With r2SCAN, we obtain for the (101)/[010] symmetric tilt GB of rutile SnO$_{2}$ a smallest O-O interatomic spacing of 2.61 Å, a smallest O-Sn interatomic separation of 2.03 Å and a smallest Sn-Sn interatomic spacing of 3.20 Å.

With r2SCAN, we obtain for the Σ13 (320)[001] symmetric tilt grain boundary in rutile TiO2 (remark: may depend on the cell's size) a smallest O-O interatomic spacing of 2.43 Å, a smallest O-Ti interatomic separation of 1.74 Å and a smallest Ti-Ti interatomic spacing of 2.95 Å.